First-principles data

Calculations on the gas-phase dissociative ionization e⁻ + Sn(iPr) → Sn + iPr⁺ + 2 e⁻ with PBE0-D3(BJ)//ωB97X-D3(BJ) (remark: not checked against measurements; an atom's spin-orbit lowering may be too small) yield a thermochemical threshold E_th(0 K) of 9.17 eV.